Computed values

## Ge5SSe4 (C2/m)
DFT-PBEsol results
bulk modulus: 67 GPa